| compound | space group | case | functional | result |
|---|---|---|---|---|
| Nb2Pt2SeS3Te4 | - | sheet | r2SCAN | formation energy from the elements -0.53 eV per atom |
| Ba2CaB2S6 (100) | C2/m | d_slab = 5.0 Å | MS-PBEl | electron affinity (EA) 1.30 eV |
| BaScAuS3 | Cmcm | - | PBEsol | calculated electronic band gap 1.09 eV |
| Ni2AlO4 | I41/amd | neutral nickel-site vacancy, 28-atom simulation cell | r2SCAN | average nearest-neighbor outward relaxation at the defect site 0.097 Å; maximum displacement of a host atom from its unrelaxed position 0.177 Å |
| Co2Ni (001) | I41/amd | d_slab = 10.3 Å | PBEsol | E_surf 2.82 J/m2 |
| SnAs | - | sheet | PBEsol | electron affinity (EA) 4.14 eV |
| L11 PtCu | R-3m | - | MS0 | mean density of states in a window of roughly ±0.4 eV centred on E_F 0.573 states/eV per atom |
| Ir2Zn2Ga | P4/mbm | aluminum at the zinc position, substituted fraction x = 1/12 | r2SCAN | substitution energy -0.77 eV |